DFT results

Cr3WO12 (space group Pm, no. 6) was studied in vdW-DF-cx (remark: doubtful: it includes the strain energy of another functional's geometry), where its ΔHf equals -1.84 eV/atom.
Within GFN1-xTB (tight binding), MoNbS4 (space group P-6m2) (+1.2% biaxial strain in the (0001) plane) is found to have an average volume per atom of 17.4 Å^3/atom.
Within PBEsol, Cu5Ir (space group R-3m, no. 166) (under 3 GPa pressure) is found to have a volumetric strain of -1.761 %.
Within PBE, α-quartz silicon dioxide (space group P3221, no. 154) is found to have an energy difference ΔE with respect to the P6422 phase of -3.42 meV per atom.
Within PBE, Zn2MgO3 (space group P3m1, no. 156) (-3% equibiaxial strain in (10-10)) is found to have a me* of 0.23 m0.
AlSc2N3 (space group C2/m, no. 12) (under uniaxial strain of -4.5% in the [100] direction) was studied in PBEsol, where its lattice parameter along the a axis equals 15.24 Å, its b-axis length equals 3.091 Å, its c equals 5.401 Å, its density equals 4.370 g/cm³, its average distance from each atom to its closest neighbor equals 2.107 Å and its d_min(N–first shell) equals 2.057 Å.
GaAuSeTe (space group P-6m2, no. 187) was studied in PBE+D3(BJ), where its average volume per atom equals 28.0 Å^3/atom.
Within r2SCAN+D3(BJ), 2H-tin(IV) sulfide is found to have a calculated VBM–CBM gap of 1.76 eV. As measured, SnS2 (P-3m1) has a band gap of 2.1 eV (n-type).